Ag1 Pd2 Zn1 (Fm3̄m, cubic), input cell with Fm-3m symmetry | LDA | heat of formation -0.30 eV per atom
Rb4LiI5 (Immm) | r²SCAN | heat of formation -1.73 eV per atom
Ag1 Nb1 Pd1 (I4mm, tetragonal) | MACE-MPA-0 (machine-learned potential) | heat of formation -0.02 eV per atom
UPtGa5 (P4/mmm) | r²SCAN | heat of formation -0.47 eV per atom
Sc1 Te4 Tl2 Y1 (P2/m, monoclinic) | PET-OMAD-S (machine-learned potential) | heat of formation -0.97 eV per atom
Al2 B2 Co3 (Cmmm, orthorhombic) | LDA (remark: doubtful: it includes the strain energy of another functional's geometry) | heat of formation -0.50 eV per atom
Ag1 Ga1 S3 Zn1 (Cm, monoclinic) | r²SCAN | heat of formation -0.73 eV per atom
Cd1 Ge4 O2 S12 Sr4 Zn1 (P4̄, tetragonal) | r2SCAN+rVV10 | heat of formation -1.50 eV per atom
Co1 Nb4 Zr1 (P4/mmm, tetragonal) | GGA-PBEsol | heat of formation 0.05 eV per atom
C₂₀H₁₄P₂O₂ (P1̄, triclinic) | rVV10 | heat of formation -0.13 eV per atom
ZrNb4 (C2/m) | MACE-MPA-0 (machine-learned potential) (remark: doubtful: it relaxed to a cell whose proportions differ from the given one's by over 8%) | heat of formation 0.04 eV per atom
Pt2PbGa2 (P63/mmc) | GGA-PBEsol | heat of formation -0.45 eV per atom
V3In (P4/mmm) | MACE-MPA-0 (machine-learned potential) | heat of formation 0.04 eV per atom
Hf1 Mo1 O6 Sr2 (Fm3̄m, cubic) | rMS-RPBEl (remark: doubtful: a missing or small moment may come from starting with too little spin, or none) | heat of formation -2.66 eV per atom
Hf1 Ir1 Sn1 (F4̄3m, cubic) | LDA (remark: doubtful: it includes the strain energy of another functional's geometry) | heat of formation -0.72 eV per atom
As4 Ba1 Ca1 Mg4 (Cmmm, orthorhombic) | GGA-PBEsol | heat of formation -0.83 eV per atom
Y2ScBiS6 (C2/m) | GGA-PBEsol | heat of formation -1.64 eV per atom
Hf2ReS5Te (Cm) | rev-vdW-DF2 | heat of formation -1.11 eV per atom
Ag2 Ge1 O4 Pb1 (I222, orthorhombic) | HSE | heat of formation -0.93 eV per atom
C4 Cr2 Nb1 Ta1 (R3̄m, rhombohedral), R3̄m ordering, 20% unlike pairs | r²SCAN | heat of formation -0.31 eV per atom
Ag2 Au3 Li1 Mg1 (C2, monoclinic) | HSE | heat of formation -0.24 eV per atom
MoCu3 (Pmmm) | r²SCAN | heat of formation 0.25 eV per atom
Au1 Ca1 Cd3 (I4mm, tetragonal) | MACE-MPA-0 (machine-learned potential) | heat of formation -0.36 eV per atom
Al4 Hf1 Ir5 (P4/mmm, tetragonal) | vdW-DF-C09 (remark: doubtful: it includes the strain energy of another functional's geometry) | heat of formation -0.96 eV per atom
Hf1 Pt1 Se8 Sn2 (P2/m, monoclinic) | r2SCAN+rVV10 (remark: doubtful: it includes the strain energy of another functional's geometry) | heat of formation -0.68 eV per atom
As10 Te3 (R3̄m, rhombohedral) | SG4 (remark: doubtful: it includes the strain energy of another functional's geometry) | heat of formation 0.03 eV per atom
Ge1 Mn8 (I4/mmm, tetragonal) | WC (remark: doubtful: it includes the strain energy of another functional's geometry) | heat of formation -0.05 eV per atom
Ni7 Ti1 (P6̄m2, hexagonal) | SevenNet-l3i5 (machine-learned potential) | heat of formation -0.27 eV per atom
Al1 Co2 Cu1 (P4mm, tetragonal) | RPA@PBEsol (remark: doubtful: it includes the strain energy of another functional's geometry) | heat of formation -0.10 eV per atom
Te4 V1 W1 (Cmm2, orthorhombic) | HSE (remark: doubtful: it includes the strain energy of another functional's geometry) | heat of formation -0.21 eV per atom
AgInSeS (R3m) | GGA-PBEsol | heat of formation -0.35 eV per atom
Cu9 Ni1 (Cm, monoclinic) | r²SCAN | heat of formation 0.02 eV per atom